Calculations on substitutional Sn on the Al or Ga site at the Al₀.₂₅Ga₀.₇₅N/GaN(0001) heterointerface (incorporated dose: 2.85x10^14 at/cm2) with DFT (r2SCAN) yield a segregation energy from bulk GaN of 0.03 eV, a segregation energy from bulk Al₀.₂₅Ga₀.₇₅N of -0.06 eV and a solute energy within Al₀.₂₅Ga₀.₇₅N referenced to that within GaN of 0.09 eV.
With r²SCAN+rVV10, we obtain for AlSb(110) covered by LuRh₂(110) (remark: this method failed a lab check: work of separation) a work of separation of 2.82 J m⁻².
Calculations on Ru(0001) on HfO2(210) (polar orthorhombic hafnia structure) with r²SCAN+rVV10 with HSE06 band edges yield an n-type Schottky barrier of 2.67 eV.
With r²SCAN+rVV10, we obtain for CuAlS₂(101) covered by TaSi₂(10-10) (remark: this method failed a lab check: work of separation) a work of separation of 1.80 J m⁻².
With r²SCAN+rVV10, we obtain for P-3m1 Sm2O2Se(01-11) on P-4m2 HgCdTe2(100) [zincblende (110)] a work of separation of 0.33 J m⁻², a minimum interfacial distance of 2.27 Å and an interface dipole potential of -0.68 eV.
Calculations on monolayer antimonene on Tl(0001) with r²SCAN+rVV10 with HSE06 band edges (remark: this method failed a lab check: a barrier's change between two contacts, against spectra) yield an n-type Schottky barrier of 0.535 eV and a p-type Schottky barrier of 0.935 eV.
With r²SCAN+rVV10, we obtain for RuAs₂(101) covered by Pt(100) (remark: this method failed a lab check: work of separation) a work of separation of 3.47 J m⁻².
With r²SCAN with HSE06 band edges, we obtain for YIr2 on BP(001) (remark: this method failed its lab check) an n-type Schottky barrier of 1.01 eV and a p-type Schottky barrier of 0.94 eV.
With r²SCAN+rVV10, we obtain for Si₂N₂O(100) covered by Ta₂O₅(100) a minimum interfacial distance of 1.67 Å.
Calculations on GaN(0001) contacted by ScGa₂ with DFT (r2SCAN) yield an interface energy per unit area of 0.32 J m⁻².
With DFT (r2SCAN), we obtain for the HfO₂/largely disordered HfY interface, interfacial oxygen 7 nm⁻² (remark: a learned potential made the glass; this method failed its lab check) an effective metal work function of 3.322 eV.
Calculations on C2/c Cu6Sn5(001) on P4/mmm K2PdCl4(201) with r²SCAN+rVV10 (remark: this method failed a lab check: work of separation) yield a work of separation of 0.36 J m⁻².
Calculations on amorphous Mg0.8La0.2O1.1 on 4H-SiC with DFT (r2SCAN) (remark: a learned potential made the glass) yield a volumetric mass density of the gate dielectric of 3.925 g/cm3 and an electronic dielectric constant of the gate insulator of 3.282.
Calculations on Si(001) contacted by Ta₂Si, with interfacial Al with DFT (r2SCAN) yield an interface energy per unit area of 1.41 J m⁻².
With r²SCAN with HSE06 band edges, we obtain for the Al₂O₃/Ta₃Mn interface (remark: a learned potential made the glass; doubtful) a p-type Schottky barrier of 4.381 eV.
With r²SCAN with HSE06 band edges, we obtain for ScZn on GaN(10-10) (remark: this method failed its lab check) an n-type Schottky barrier of 0.73 eV and a p-type Schottky barrier of 2.43 eV.